DFT results

| formula | symmetry | case | method | remark | energy relative to the Imm2 order [meV/atom] |
|---|---|---|---|---|---|
| orthorhombic Al2LuLaO6 | No. 51 | ordering with Pmma symmetry, 67% of pairs unlike | vdW-DF-C09 | doubtful: it includes the strain energy of another functional's geometry | 10.41 |
| monoclinic InScAlN3 | No. 15 | ordering with C2 symmetry, 71% of pairs unlike | vdW-DF-C09 | doubtful: it includes the strain energy of another functional's geometry | -4.001 |
| Ga2AlN3 | Cm | - | GGA-PBEsol | - | 1.479 |
| monoclinic Al3P2As | No. 9 | - | GFN1-xTB (tight binding) | - | 0.288 |